DFT results

crystal, symmetry, system, method, remark, result
BaPtTeO6, P312, -, SevenNet-l3i5 (machine-learned potential), -, single-crystal elastic constant C44 34.11 GPa; Poisson's ratio (Hill) 0.343; isotropic aggregate VP 4.515 km s⁻¹; transverse sound velocity vt of the polycrystalline aggregate 2.208 km s⁻¹; Debye temperature derived from elastic moduli 293.1 K
(010) double perovskite Ca2ScOsO6 surface, -, 8.4 Å film, PBEsol, not the ground state, work function φ 4.50 eV